Calculated properties

1. bare Ir(111), surface Ir atom (bonded to 9 Ir, and to Sn of the adsorbate; level with the adsorbate-free surface's top heavy atom) beside intact adsorbed SnCl4, coverage 0.98 per nm²: r²SCAN on r²SCAN+rVV10 geometries (remark: partly dissociated, with a bond stretched by over 18%; at best metastable, as a reacted form is lower) Bader effective charge of iridium in the ground state -0.30 e, Q_Bader of Ir (final state, incl. core-hole charge) -0.43 e
2. niobium (Im-3m, cubic), Ir interstitial (Ir_i): r2SCAN meta-GGA partial charge on iridium from Bader analysis -1.89 e, μ(Ir) 0 Bohr magnetons, relaxation volume ΔV_rel 24.7 Å3, shortest iridium-niobium distance 2.36 Å
3. hydroxylated monoclinic HfO2(-111), with 2.3 terminal OH and 2.3 bridging OH per nm², Ir atom (in C10H14IrO4; bonded to 4 O, and to 2 O of the surface) of the adsorbed product of the step O-H* + Ir(acac)3 → O-Ir(acac)2* + Hacac, coverage 0.76 per nm²: r²SCAN on r²SCAN+rVV10 geometries (remark: the product may have lower forms) Bader effective charge of iridium in the ground state 1.52 e, Q_Bader of Ir (final state, incl. core-hole charge) 1.51 e, Bader electron gain ΔN of the adsorbate in response to core ionization (overestimates the transferred charge) 0.34
4. extra Ir atom in organosilicate glass (SiCOH) with one methyl group to each Si, for q = -1, averaged over cells with only the lowest-energy site of each counted: r2SCAN meta-GGA (remark: the glass is a bond-switching model) atoms-in-molecules (AIM) charge on Ir -0.49 e, spin moment of the whole cell (N↑ − N↓) 0.0 Bohr magnetons
5. Ir atom inserted into amorphous LaAlO3, total charge 0, sample mean over the set of cells: r2SCAN meta-GGA (remark: a learned potential made the glass) QTAIM charge of Ir at the start of migration -0.17 e, N↑ − N↓ in the initial state of migration 1 Bohr magnetons, first-neighbor distance of Ir at the starting point of the migration path 1.98 Å, lattice strain energy of the amorphous network before the migration jump 1.11 eV
6. Ru (P63/mmc), cleavage through a sheet of Ir on Ru sites in the (0001) plane, 3.95 Ir per nm² or 1 per 4 primitive cells of the plane, neutral cell, cut between atomic planes 2.13 Å apart, with Ir in the crystal before cleaving: r2SCAN meta-GGA partial charge on iridium from Bader analysis -0.41 e, shortest iridium-ruthenium distance 2.648 Å
7. zirconium disilicide (Cmcm, orthorhombic), vacancy-assisted Ir migration, on Zr's site, paired with a Zr vacancy, axes c < a < b: r2SCAN meta-GGA net atomic charge of Ir from Bader analysis, lowest-energy state -2.89 e, magnetic moment of Ir in the lowest-energy state 0 Bohr magnetons, relaxation volume Ω_rel of the lowest-energy state 2.4 Å3, nearest iridium-silicon separation in the lowest-energy state 2.28 Å, nearest iridium-zirconium separation in the lowest-energy state 2.89 Å
8. titanium monosilicide (Pnma, orthorhombic), vacancy-assisted Ir migration, on the Ti site, paired with a V_Ti, axes b < c < a: r2SCAN meta-GGA net atomic charge of Ir from Bader analysis, lowest-energy state -1.18 e, magnetic moment of Ir in the lowest-energy state 0 Bohr magnetons, relaxation volume Ω_rel of the lowest-energy state -5.7 Å3, nearest iridium-silicon separation in the lowest-energy state 2.45 Å